Simulation summary

Ti2Ir2Co2GaAl (space group P-4m2), Mn substituting for Ti (site 1 of 2), 1 in 8
functional: DFT-r2SCAN
a-axis lattice constant: 4.235 Å
lattice parameter c: 5.977 Å
⟨d_NN⟩ (dopant site, 8-fold coordination): 2.592 Å
ΔV/V (per-atom volumes): -0.527 %